DFT results

crystal & space group & system & functional & remark & ΔV/V [%] \\
\hline
delafossite PdCoO2 & #166 & under 2.5 GPa & r²SCAN & - & -1.088 \\
tetragonal Co2NiAl & #123 & under 12 GPa & r²SCAN & - & -5.449 \\
trigonal InGa7Se6S2 & #156 & under 0.5 GPa & r2SCAN+D3(BJ) & - & -1.736 \\
trigonal Zr3SSe5 & #156 & under 1 GPa & r2SCAN+D3(BJ) & - & -2.950 \\
CdZn2In2O6 & R3m & at 5 GPa & HSE & - & -3.211 \\
YCo3B2 & P6/mmm & at 15 GPa & r²SCAN & - & -5.830 \\
In2Al3P2Sb3 & R3m & at 1 GPa & r²SCAN & - & -1.637 \\
Pb2SnBr6 & R-3m & at 4 GPa & r2SCAN+rVV10 & - & -13.33 \\
wurtzite cadmium selenide & - & under 4 GPa & r²SCAN & - & -6.402 \\
rhombohedral Sc2ZnO4 & #160 & under 12 GPa & r²SCAN & - & -6.249 \\
trigonal ordered AlP0.5As0.5 & #156 & under 2 GPa & r²SCAN & - & -2.265 \\
tetragonal AlB2N3 & #115 & under 1.5 GPa & HSE & - & -0.463 \\
tetragonal ordered Ga0.5Al0.5N & #115 & under 7.5 GPa & r²SCAN & - & -3.377 \\
tetragonal MgZn2O3 & #139 & under 3 GPa & r²SCAN & - & -1.557 \\
tetragonal Cs2YbCl4 & #139 & under 1.5 GPa & HSE & - & -6.840 \\
tetragonal NiAu & #129 & under 6 GPa & r²SCAN & - & -3.403 \\
rhombohedral MgCd2WO6 & #146 & under 2.5 GPa & r²SCAN & - & -1.762 \\
Sn3NO4F3 & R3 & at 5 GPa & HSE & doubtful: two programs disagree under PBEsol & -20.36 \\
tetragonal BaPt2As & #122 & under 1 GPa & r²SCAN & - & -1.303 \\
wurtzite cadmium(II) sulfide & #186 & under 6 GPa & r²SCAN & - & -7.863 \\
IrPt2Al2 & P-3m1 & at 20 GPa & r²SCAN & - & -7.792 \\
hexagonal silicon carbide & #187 & under 2 GPa & r2SCAN+rVV10 & - & -5.561 \\
K2Mg2Si2O7 & P-31m & at 4.5 GPa & HSE & - & -3.448 \\
trigonal HfSnSSe3 & #156 & under 4 GPa & HSE06+D3 & - & -10.74 \\
tetragonal GaGe2Sb & #122 & under 1.5 GPa & r²SCAN & - & -2.437 \\
tetragonal Pb3Sn2SeTe4 & #107 & under 6 GPa & r²SCAN & - & -10.81 \\
tetragonal ZrNi2Si2 & #139 & under 7.5 GPa & GGA-PBEsol & - & -3.688 \\
Ag2CdSe4 & I41/a & at 6 GPa & r²SCAN & - & -9.440 \\
trigonal Hg2ZnSe3 & #156 & under 8 GPa & GGA-PBEsol & - & -10.75 \\
trigonal InAl5AsSb5 & #156 & under 1.5 GPa & HSE & - & -2.482 \\
stannite-type Cu2CdGeTe4 & - & under 1.5 GPa & r²SCAN & - & -2.696 \\
orthorhombic barium zincate & #63 & under 5 GPa & r²SCAN & - & -4.373 \\